[transition-state theory on rev-vdW-DF2//r2SCAN+rVV10] methylated amorphous SiO2 (a model of SiOCH), with 2.8 Si-CH3 and 1.4 OH per nm², reaction CoCp(CO)2 → Co(C5H5)(CO)* + CO (CoCp(CO)2 = dicarbonyl(cyclopentadienyl)cobalt), 1.45 nm² cell, gas at 10 Pa (remark: this method missed its lab check on sticking probabilities; one patch of a glass that a learned potential made; the slab may have a lower form; with estimated vibrations): log10 of the rate constant from the adsorbed state in s⁻¹ at 250 °C = -4.9
[transition-state theory on rev-vdW-DF2//r2SCAN+rVV10] amorphous Si3N4 film surface with NH2 and NH site densities of 4.3 and 4.3 nm⁻², respectively, reaction NH2* + BuCCH → C6H9* + NH3 (BuCCH = 1-hexyne), surface cell area 1.16 nm², p = 10 Pa (remark: this method missed its lab check on sticking probabilities; its edge-sharing tetrahedra may be unusually reactive; one patch of a glass that a learned potential made; the slab has a lower form; with estimated vibrations): log10 of the rate constant from the adsorbed state in s⁻¹ at 250 °C = -6.0
[transition-state theory on optB88-vdW//r2SCAN+rVV10] a-Al2O3 with a surface OH coverage of 7.2 per nm², reaction O-[C4H12NSi]* + Hf(NMe2)4 → O-Hf(NMe2)3* + [C4H12NSi]NMe2 (Hf(NMe2)4 = tetrakis(dimethylamido)hafnium) at a full inhibitor layer of bis(dimethylamino)dimethylsilane (bound by SiMe2(NMe2)2 + H* → SiC4H12N* + C2H7N; 1.8 per nm²), less one molecule per cell,, surface cell area 1.11 nm², p = 10 Pa (remark: not checked against measurements; crowded by its periodic images; from a constrained structure, not a true saddle; one patch of a glass that a learned potential made; the slab has a lower form; with estimated vibrations): log10 of the rate constant from the adsorbed state in s⁻¹ at 250 °C = -3.0